Calculated properties

1. c-BN, C-on-B substitution paired with a B vacancy, charge 0, spin 1, about Cs symmetry, nucleus: B with 4 N at 1.51 to 1.58 Å, 3.04 Å from the atom with the most spin, mean of 2 alike: DD-PBE0 on HSE06 geometries isotropic ¹¹B hyperfine coupling constant -8.19 MHz, axial part b of the boron-11 hyperfine tensor (where A∥ = a + 2b) 1.13 MHz, nuclear quadrupole coupling constant of ¹¹B -0.47 MHz, local spin population from Voronoi analysis -0.007 electrons